DFT (r2SCAN) run on amorphous indium gallium zinc oxide with an atomic ratio of In:Ga:Zn = 3:1:2, 14 O atoms (those within 4 Å of the defect) at an O vacancy (charge 0; the missing O was bonded to 1 In and 2 Zn; nearest metals Zn at 1.7 Å, Zn at 1.8 Å, In at 1.8 Å, In at 3.2 Å and Ga at 3.5 Å) (remark: not checked against measurements; a learned potential made the glass) finished: average initial-state O 1s BE shift vs. the same atoms in the defect-free cell = 0.02 eV
DFT (r2SCAN) run on indium zinc oxide (amorphous, 1 In per 2 Zn), 12 O atoms (those within 4 Å of the defect) at an O vacancy (charge +2; the missing O was bonded to 2 In and 2 Zn; nearest metals In at 2.2 Å, Zn at 2.2 Å, In at 2.3 Å, Zn at 2.8 Å and Zn at 3.4 Å) (remark: not checked against measurements; a learned potential made the glass; without the cell's charged background, about 0.2 eV higher per unit of positive charge) finished: average initial-state O 1s BE shift vs. the same atoms in the defect-free cell = 0.10 eV
DFT (r2SCAN) run on indium gallium oxide (amorphous, 3 In per 1 Ga), 11 O atoms (those within 4 Å of the defect) at interstitial H (charge -1; as H on metal; nearest metals Ga at 1.6 Å, In at 2.3 Å, In at 3.0 Å, Ga at 3.4 Å and In at 3.5 Å) (remark: not checked against measurements; a learned potential made the glass; usually not the lowest form at this charge; includes a lasting rearrangement of the glass; without the cell's charged background, about 0.2 eV higher per unit of positive charge) finished: average initial-state O 1s BE shift vs. the same atoms in the defect-free cell = -0.12 eV
DFT (r2SCAN) run on amorphous indium gallium zinc oxide with an atomic ratio of In:Ga:Zn = 2:1:2, 16 O atoms (those within 4 Å of the defect) at an O vacancy with one H 2.1 Å away (charge -1; as H on metal; the missing O was bonded to 3 In and 1 Zn; the metals nearest to the vacant site are Zn at 1.7 Å, In at 1.7 Å, In at 2.1 Å, In at 2.6 Å and Zn at 3.6 Å) (remark: not checked against measurements; a learned potential made the glass; it may ionize in a larger cell; metals trap two of the electrons, and in HSE06 such forms are almost never as stable as charge +1; without the cell's charged background, about 0.2 eV higher per unit of positive charge) finished: average initial-state O 1s BE shift vs. the same atoms in the defect-free cell = -0.09 eV
DFT (r2SCAN) run on amorphous indium gallium zinc oxide with an atomic ratio of In:Ga:Zn = 5:1:3, 16 O atoms (those within 4 Å of the defect) at an O vacancy holding one H (charge -1; as H on metal; the missing O was bonded to 2 In and 2 Zn; nearest metals In at 1.7 Å, In at 2.0 Å, Zn at 2.3 Å, Zn at 2.9 Å and Ga at 3.6 Å) (remark: not checked against measurements; a learned potential made the glass; it may ionize in a larger cell; metals trap two of the electrons, and in HSE06 such forms are almost never as stable as charge +1; without the cell's charged background, about 0.2 eV higher per unit of positive charge) finished: average initial-state O 1s BE shift vs. the same atoms in the defect-free cell = -0.06 eV
DFT (r2SCAN) run on amorphous indium gallium zinc oxide with an atomic ratio of In:Ga:Zn = 4:1:1, 11 O atoms (those within 4 Å of the defect) at an O vacancy (charge 0; the missing O was bonded to 2 In and 1 Ga; nearest metals Ga at 1.6 Å, In at 1.8 Å, In at 2.5 Å, In at 3.3 Å and In at 3.5 Å) (remark: not checked against measurements; a learned potential made the glass) finished: average initial-state O 1s BE shift vs. the same atoms in the defect-free cell = 0.04 eV
DFT (r2SCAN) run on amorphous In-Ga oxide (In:Ga = 2:1), 11 non-hydroxyl O atoms (those within 4 Å of the defect) at interstitial H (charge -1; as a hydroxyl; nearest metals In at 2.4 Å, Ga at 2.4 Å, In at 2.6 Å, In at 2.6 Å and In at 3.1 Å) (remark: not checked against measurements; a learned potential made the glass; metals trap two of the electrons, and in HSE06 such forms are almost never as stable as charge +1; includes a lasting rearrangement of the glass; without the cell's charged background, about 0.2 eV higher per unit of positive charge) finished: average initial-state O 1s BE shift vs. the same atoms in the defect-free cell = 0.02 eV
DFT (r2SCAN) run on amorphous Ga-Zn oxide (Ga:Zn = 5:1), 13 O atoms (those within 4 Å of the defect) at an O vacancy holding one H (charge +1; as H on metal; the missing O was bonded to 3 Ga; nearest metals Ga at 1.9 Å, Ga at 2.0 Å, Ga at 2.1 Å, Ga at 3.0 Å and Ga at 3.5 Å) (remark: not checked against measurements; a learned potential made the glass; without the cell's charged background, about 0.2 eV higher per unit of positive charge) finished: average initial-state O 1s BE shift vs. the same atoms in the defect-free cell = 0.09 eV
DFT (r2SCAN) run on amorphous Ga-Zn oxide (Ga:Zn = 1:2), 12 O atoms (those within 4 Å of the defect) at interstitial H (charge -1; as H on metal; nearest metals Zn at 1.6 Å, Zn at 1.6 Å, Ga at 3.0 Å, Zn at 3.5 Å and Zn at 3.6 Å) (remark: not checked against measurements; a learned potential made the glass; usually not the lowest form at this charge; includes a lasting rearrangement of the glass; without the cell's charged background, about 0.2 eV higher per unit of positive charge) finished: average initial-state O 1s BE shift vs. the same atoms in the defect-free cell = 0.05 eV
DFT (r2SCAN) run on gallium zinc oxide (amorphous, 2 Ga per 1 Zn), 12 O atoms (those within 4 Å of the defect) at an O vacancy (charge 0; the missing O was bonded to 2 Ga and 1 Zn; nearest metals Ga at 1.4 Å, Ga at 1.7 Å, Zn at 2.1 Å, Ga at 3.5 Å and Ga at 3.8 Å) (remark: not checked against measurements; a learned potential made the glass) finished: average initial-state O 1s BE shift vs. the same atoms in the defect-free cell = 0.00 eV